DFT results

| Formula | Space group | Functional | Mean Bader charge on tungsten atoms [e] | Mean Bader charge on iron atoms [e] | Mean Bader charge on boron atoms [e] |
|---|---|---|---|---|---|
| WFeB | P-62m | r²SCAN | 0.88 | 0.12 | -1.00 |